Simulation summary

DD-PBE0 on HSE06 geometries gives a vacancy–hafnium defect pair (V(Al)–Hf(Al)) in θ-alumina (charge 0, spin 1, on the Al site with 4 O at a mean 1.77 Å and the Al site with 4 O at a mean 1.77 Å, about Cs symmetry, nucleus: O with 3 Al at 1.76 to 1.88 Å, 2.67 Å from the atom with the most spin, mean of 2 alike) (remark: the ground state is unsure) an a_iso(¹⁷O) of -1.03 MHz, a uniaxial hyperfine constant b of the oxygen-17 nucleus (A∥ = a + 2b) of -1.83 MHz, a CQ(¹⁷O) of 2.81 MHz and a Voronoi atomic spin population ρ of 0.017 electrons.

DFT-r2SCAN gives an O atom (bonded to 2 In, 1 Ga and 1 Zn; 3.43 Å from the defect) at interstitial H (charge +1; as a hydroxyl; nearest metals Ga at 2.5 Å, Ga at 2.5 Å, Zn at 2.6 Å, In at 2.7 Å and In at 2.7 Å) in amorphous 2:1:2 indium-gallium-zinc oxide (remark: such values missed their lab check; a learned potential made the glass; includes a lasting rearrangement of the glass) a ¹⁷O QCC (C_Q) of -1.91 MHz and a quadrupolar asymmetry of 0.79.

DFT-PBEsol predicts that the band of the C-C stretch of CH3 bonded to C (the 3rd highest in wavenumber of 4 such; one mode per cell) at the reacting site after the step SiH3(NiPr2) → SiH3* + NiPr2* on bare (0001)-oriented Ru (cell area 1.0 nm²) (remark: not checked against measurements; the product may have lower forms) has an IR intensity per cell from the dynamic dipole normal to the surface of 0.0 km/mol.

r²SCAN on r²SCAN+rVV10 geometries predicts that a surface Rh atom (bonded to 9 Rh, and to Cl and W of the adsorbate; 0.2 Å above the adsorbate-free surface's top heavy atom) beside intact adsorbed WOCl4 on adsorbate-free Rh (111) facet (surface coverage 1.01 nm⁻²) (remark: partly dissociated, with a bond stretched by over 18%; at best metastable, as a reacted form is lower) has a Bader effective charge of rhodium in the ground state of 0.00 e and a Bader charge on Rh in the core-hole state, including the charge of the hole of -0.11 e.

r²SCAN+rVV10//rev-vdW-DF2 gives atomic H adsorbed on Al/Ni-terminated NiAl(110) precovered with 8.5 H per nm² (surface cell area 1.64 nm²) (remark: the same calculation in rev-vdW-DF2 missed its lab check on clean surfaces) a H2(g)-referenced formation energy of -0.07 eV.

DD-PBE0 + transition-state theory with r²SCAN prefactors gives hydrogen interstitial (H_i) in a-In-Ga-Zn-O with In:Ga:Zn = 2:1:1 (171-atom supercell, sample 5) (remark: a learned potential made the glass; the activation energy is too high, to judge by measurements) a log10 of the pre-exponential factor of the diffusion coefficient in cm²/s, q = +1, from 100 to 400 °C of -1.1.

HSE06 band edges on the r²SCAN+rVV10 line-up predicts that the short-circuited TiN(111)/wz-Al0.67Sc0.33N(0001)/TiN(111) heterostructure with each electrode terminated by its Ti plane (8 ML (cation planes), minority cation in zigzag chains, rocksalt TiN strained in-plane to the film, sharp interfaces, single domain, interfacial metal layer of the top electrode replaced by Mo, P pointing toward the top interface) (remark: this method missed its lab check; the electrode is strained by up to 5.6%) has an electron Schottky barrier height with polarization pointing away from the interface of 1.02 eV, an electron barrier height for polarization directed toward the interface of 2.03 eV, a p-type SBH (polarization away from the interface) of 3.27 eV and a hole Schottky barrier height with polarization pointing toward the interface of 2.25 eV.

HISS gives an oxygen dopant on an arsenic site in cubic gallium arsenide (net spin moment: 1 μB for charge 0, 0 μB for charge -1) (remark: one charge is never the lowest (negative U)) a generalized coordinate change ΔQ, charge states 0/-1 of 10.92 amu^½ Å and a max. atomic displacement, 0/-1 of 1.08 Å.

DFT-HSE06 predicts that oxygen vacancy in amorphous mixed Ga–Zn oxide, metal ratio Ga:Zn = 1:1 (remark: a learned potential made the glass; not checked against measurements) has a site-to-site standard deviation of the minimum single-hop vacancy migration barrier, q = +2 of 0.43 eV.

rev-vdW-DF2 gives the band of the wag of NH2 bonded to Hf and Si (mixed with the rock of NH2 bonded to Si; Si-N stretch of NH2 bonded to Si; the lower in wavenumber of 2 such; one mode per cell) at the reacting site after the step N-H* + HfCl4 → N-HfCl3* + HCl on NH2-terminated α-cristobalite SiO2(101) (4.9 NH2/nm²) (cell area 1.6 nm²) (remark: not checked against measurements; one of several forms of this termination; the product may have lower forms) an IR intensity per cell from the dynamic dipole normal to the surface of 1.8 km/mol.

RPBE//rev-vdW-DF2 predicts that the reaction H2* → 2 H* on Al/Co-terminated CoAl(110) precovered with 3.3 N(CH3)2 per nm² (0.91 nm² cell) (remark: the saddle is mainly another motion than the bond's breaking; the clean surface's value is doubtful) has a transition-state energy relative to that on the clean surface, both referenced to the gas phase of 0.07 eV.

rev-vdW-DF2 predicts that Cl loss from Si2Cl6* to give SiCl2SiCl3* and Cl* on the Si-terminated (111) facet of NiSi2 already carrying 15.6 Si adatoms per nm² (surface cell area 1.15 nm²) (remark: this method missed its lab check on clean surfaces' barriers) has an energy barrier for the surface reaction from the adsorbed initial state of 0.57 eV and an Ea,app (from the gas-phase reactant) of 0.12 eV.